| formula | symmetry | method | remark | result |
|---|---|---|---|---|
| BaSr11Fe8O24(001) slab | C2/m | r²SCAN | - | ionization energy 3.71 eV |
| HfZr3Fe4Ge2Si2 | Pmm2 | r²SCAN | - | mean atomic volume 15.9 A^3/atom |
| RbAc4Sb3S2 | R3m | r²SCAN+rVV10 | - | enthalpy of formation -1.72 eV/atom |
| antiperovskite Sr3PbO(110) slab | Pm-3m | r²SCAN | on (110), N next to Sr, H to O | r2SCAN dissociative adsorption energy of NH3 (adjacent fragments) -0.81 eV |